Calculated properties

r2SCAN+rVV10 predicts that CsBCl4 (P42/nmc) has a density of 2.70 g/cm³, an energy above competing phases of 7 meV/atom and a cohesive energy of 3.70 eV/atom.
DFT (r2SCAN) gives NaAu2Al2 (I4/mmm) a density of 7.56 g/cm³, a cohesive energy of 3.33 eV/atom and a states at Fermi level of 0.36 per eV per atom.
r2SCAN+D4 gives ZrNbTe (P4/nmm) a density of 7.29 g/cm³ and a states at Fermi level of 0.846 per eV per atom.
DFT (r2SCAN) predicts that triclinic nickel vanadium oxide NiVO3 (P-1, no. 2) has a density of 5.40 g/cm³.
DFT (PBE) predicts that Sr2CaMoO6 (P21/c) has a density of 4.79 g/cm³, an energy above competing phases of -8 meV/atom and a cohesive energy of 5.71 eV/atom.
r2SCAN+rVV10 predicts that monoclinic rubidium potassium sodium sulfide Rb2KNaS4 (C2, no. 5) has a density of 2.51 g/cm³, an energy above competing phases of 68 meV/atom and a cohesive energy of 3.04 eV/atom.
DFT (r2SCAN) gives Zr2InC MAX phase (P63/mmc) a density of 6.98 g/cm³, an energy above competing phases of -36 meV/atom, a cohesive energy of 6.18 eV/atom and a states at Fermi level of 0.26 per eV per atom. In experiments on it, the density is 7.1 g/cm³.
DFT (r2SCAN) gives monoclinic Li-Sm-Hg compound Li9Sm3Hg4 (C2, no. 5) a density of 6.67 g/cm³ and a states at Fermi level of 0.463 per eV per atom.
DFT (r2SCAN) gives orthorhombic Ca4NH5 (Immm, no. 71) a density of 1.98 g/cm³, an energy above competing phases of 52 meV/atom and a cohesive energy of 3.21 eV/atom.
r2SCAN+D4 gives tetragonal Cl2O (I41/amd, no. 141) a density of 2.22 g/cm³ and an energy above competing phases of 294 meV/atom.
r2SCAN+rVV10 gives rhombohedral tin selenide SnSe (R3m, no. 160) a density of 6.07 g/cm³, an energy above competing phases of 39 meV/atom and a cohesive energy of 3.52 eV/atom. When SnSe (Pnma) is measured, the cohesive energy is 3.21 eV per atom (heats of formation). When SnSe (orthorhombic distorted rock salt, Pnma) is measured, the density is 6.18 g/cm³ (300 K).
DFT (r2SCAN) gives ZnBeSe2 (I-42d) a density of 4.88 g/cm³, an energy above competing phases of 10 meV/atom and a cohesive energy of 3.47 eV/atom.
DFT (r2SCAN) predicts that hexagonal AlCO3F (P-6, no. 174) has a density of 2.36 g/cm³, an energy above competing phases of 28 meV/atom and a cohesive energy of 5.87 eV/atom.
DFT (r2SCAN) gives monoclinic BaBiO4B (C2/m, no. 12) a density of 6.75 g/cm³, an energy above competing phases of 81 meV/atom and a cohesive energy of 5.44 eV/atom.
r2SCAN+rVV10 gives orthorhombic bismuth oxide Bi2O3 (Iba2, no. 45) a density of 9.11 g/cm³ and a cohesive energy of 4.05 eV/atom. In the lab, Bi2O3 (monoclinic, P21/c) shows a cohesive energy of 3.573 eV per atom (0 K). In the lab, Bi2O3 (α (bismite), P21/c) shows a density of 9.371 g/cm³ (298 K, X-ray density).
DFT (PBE) predicts that monoclinic TiLaO3Se (C2/m, no. 12) has a density of 5.01 g/cm³, an energy above competing phases of 55 meV/atom and a cohesive energy of 6.38 eV/atom.